DFT-PBE gives CuInOS (space group R3m) a near-Fermi-level density of states (DOS, window half-width ≈ 0.2 eV) of 0.246 states/eV per atom and a ⟨vF⟩ of 3.426 10⁵ m/s.
PW91 gives AlBi₂Sc (space group R3̄m) a near-Fermi-level density of states (DOS, window half-width ≈ 0.2 eV) of 0.556 states/eV per atom and a ⟨vF⟩ of 5.009 10⁵ m/s.